When the first transition state in the aqueous cleavage of the Si-H bond of Si(OSiH3)3-H (a cluster model of silicon's native oxide) by OH⁻ with N(CH3)4⁺ (3 further explicit waters, etchant at 1 mol/L, its parts already together, associative path; at this point: Si-O forms) is calculated with ωB97M-V/SMD//B3LYP-D4, the Wiberg bond order between the central Si and the leaving H is 0.84, the IAO partial charge of the central Si is 1.65 e, the IAO charge q(H) of the leaving atom is -0.20 e and the forming-bond Si–O Wiberg index is 0.13. When the third transition state in the aqueous cleavage of the Si-H bond of Si(OSiH3)3-H (a cluster model of silicon's native oxide) by H2F3⁻ (3 further explicit waters, etchant at 1 mol/L, associative path; at this point: Si-H breaks and 3 H transfers) is calculated with ωB97M-V/SMD//B3LYP-D4, the Wiberg bond order between the central Si and the leaving H is 0.31, the IAO partial charge of the central Si is 1.81 e and the IAO charge q(H) of the leaving atom is -0.24 e. When Si(GeH3)(SiH3)(OH)-H with aqueous solvation (dash indicates the target bond, before onset of attack) is calculated with ωB97M-V/SMD//B3LYP-D4, the Wiberg bond order between the central Si and the leaving H is 0.93, the IAO partial charge of the central Si is 0.74 e, the IAO charge q(H) of the leaving atom is -0.14 e, the highest occupied molecular orbital (HOMO) energy is -9.177 eV and the LUMO level (possibly a diffuse orbital) is 0.840 eV. We ran ωB97M-V/SMD//B3LYP-D4 on the transition state in the aqueous cleavage of the Si-H bond of SiH(SiH3)2-H (a cluster model of silicon) by HCl (3 further explicit waters, etchant at 1 mol/L, its parts already together, direct path with no adduct; at this point: Si-Cl forms, Si-H breaks and 2 H transfers) and found that its Wiberg bond order between the central Si and the leaving H is 0.39, its IAO partial charge of the central Si is 0.31 e, its IAO charge q(H) of the leaving atom is -0.20 e and its forming-bond Si–Cl Wiberg index is 0.40. When the first intermediate in the aqueous cleavage of the Si-H bond of Si(NH2)3-H (a cluster model of hydrogen-rich nitride or polysilazane) by OH⁻ (3 further explicit waters, etchant at 1 mol/L, associative path; at this point: adduct) is calculated with ωB97M-V/SMD//B3LYP-D4, the Wiberg bond order between the central Si and the leaving H is 0.73, the IAO partial charge of the central Si is 1.49 e, the IAO charge q(H) of the leaving atom is -0.35 e and the Si-O Wiberg bond order (new bond) is 0.47. When the second transition state in the aqueous cleavage of the Si-H bond of SiH(SiH3)2-H (a cluster model of silicon) by HO2⁻ (keeping its O-O bond) (3 further explicit waters, etchant at 1 mol/L, associative path; at this point: Si-H breaks and H transfer) is calculated with ωB97M-V/SMD//B3LYP-D4, the Wiberg bond order between the central Si and the leaving H is 0.23, the IAO partial charge of the central Si is 0.56 e and the IAO charge q(H) of the leaving atom is -0.28 e. When the second transition state in the aqueous cleavage of the Si-H bond of Si(SiH3)(PH2)(OH)-H (a cluster model of silicon with phosphorus) by HF (3 further explicit waters, etchant at 1 mol/L, associative path; at this point: Si-H breaks and H transfer) is calculated with ωB97M-V/SMD//B3LYP-D4, the Wiberg bond order between the central Si and the leaving H is 0.35, the IAO partial charge of the central Si is 1.13 e and the IAO charge q(H) of the leaving atom is -0.28 e. We ran ωB97M-V/SMD//B3LYP-D4 on the first transition state in the aqueous cleavage of the Si-H bond of SiH3-H by HF (3 further explicit waters, etchant at 1 mol/L, associative path; at this point: Si-F forms and 2 H transfers) and found that its Wiberg bond order between the central Si and the leaving H is 0.80, its IAO partial charge of the central Si is 0.67 e, its IAO charge q(H) of the leaving atom is -0.28 e and its forming-bond Si–F Wiberg index is 0.24. When the first transition state in the aqueous cleavage of the Si-H bond of SiH(SiH3)2-H (a cluster model of silicon) by OH⁻ with N(CH3)4⁺ (3 further explicit waters, etchant at 1 mol/L, its parts already together, associative path; at this point: Si-O forms) is calculated with ωB97M-V/SMD//B3LYP-D4, the Wiberg bond order between the central Si and the leaving H is 0.82, the IAO partial charge of the central Si is 0.30 e, the IAO charge q(H) of the leaving atom is -0.25 e and the forming-bond Si–O Wiberg index is 0.20. We ran ωB97M-V/SMD//B3LYP-D4 on the first transition state in the aqueous cleavage of the Si-H bond of Si(OSiH3)3-H (a cluster model of silicon's native oxide) by water (helped by NH3) (3 further explicit waters, etchant at 1 mol/L, associative path; at this point: Si-O forms and H transfer) and found that its Wiberg bond order between the central Si and the leaving H is 0.83, its IAO partial charge of the central Si is 1.61 e, its IAO charge q(H) of the leaving atom is -0.21 e and its forming-bond Si–O Wiberg index is 0.34. When the first intermediate in the aqueous cleavage of the Si-H bond of Si(AsH2)(SiH3)(OH)-H (a cluster model of silicon with arsenic) by F⁻ (3 further explicit waters, etchant at 1 mol/L, associative path; at this point: adduct) is calculated with ωB97M-V/SMD//B3LYP-D4, the Wiberg bond order between the central Si and the leaving H is 0.86, the IAO partial charge of the central Si is 1.01 e, the IAO charge q(H) of the leaving atom is -0.20 e and the Si-F Wiberg bond order (new bond) is 0.39. When the intermediate in the aqueous oxidation of the Si-H bond of Si(SiH3)3-H (a cluster model of silicon) by H2O2 with F⁻ (3 further explicit waters, etchant at 1 mol/L, its parts already together, multistep oxidation; at this point: adduct) is calculated with ωB97M-V/SMD//B3LYP-D4, the Wiberg bond order between the central Si and the leaving H is 0.90, the IAO partial charge of the central Si is 0.32 e, the IAO charge q(H) of the leaving atom is -0.14 e and the Si-F Wiberg bond order (new bond) is 0.24. When the first transition state in the aqueous cleavage of the Si-H bond of Si(OSiH3)3-H (a cluster model of silicon's native oxide) by water (helped by ethylenediamine) (3 further explicit waters, etchant at 1 mol/L, associative path; at this point: Si-O forms and H transfer) is calculated with ωB97M-V/SMD//B3LYP-D4, the Wiberg bond order between the central Si and the leaving H is 0.82, the IAO partial charge of the central Si is 1.61 e, the IAO charge q(H) of the leaving atom is -0.23 e and the forming-bond Si–O Wiberg index is 0.38. We ran ωB97M-V/SMD//B3LYP-D4 on the intermediate in the aqueous cleavage of the Si-H bond of SiH(SiH3)2-H (a cluster model of silicon) by HF2⁻ (1 further explicit water, etchant at 1 mol/L, associative path; at this point: adduct) and found that its Wiberg bond order between the central Si and the leaving H is 0.93, its IAO partial charge of the central Si is 0.37 e, its IAO charge q(H) of the leaving atom is -0.15 e and its Si-F Wiberg bond order (new bond) is 0.22. When the first transition state in the aqueous cleavage of the Si-H bond of SiH2(GeH3)-H (a cluster model of SiGe) by F⁻ (3 further explicit waters, etchant at 1 mol/L, associative path; at this point: Si-F forms) is calculated with ωB97M-V/SMD//B3LYP-D4, the Wiberg bond order between the central Si and the leaving H is 0.94, the IAO partial charge of the central Si is 0.59 e, the IAO charge q(H) of the leaving atom is -0.16 e and the forming-bond Si–F Wiberg index is 0.18. When the first intermediate in the aqueous cleavage of the Si-H bond of SiHF2-H by OH⁻ (3 further explicit waters, etchant at 1 mol/L, associative path; at this point: adduct) is calculated with ωB97M-V/SMD//B3LYP-D4, the Wiberg bond order between the central Si and the leaving H is 0.84, the IAO partial charge of the central Si is 1.46 e, the IAO charge q(H) of the leaving atom is -0.26 e and the Si-O Wiberg bond order (new bond) is 0.67.